## S1 Sn1 (P2<sub>1</sub>3)
r²SCAN results
volumetric mass density: 4.53 g/cm³
energy relative to the most stable decomposition products: 38 meV/atom
cohesion energy: 3.56 eV atom⁻¹
experiment: S1 Sn1 (Pnma): cohesive energy = 682 kJ/mol (heats of formation); S1 Sn1 (herzenbergite, Pnma): density = 5.197 g/cm³ (calculated from X-ray cell)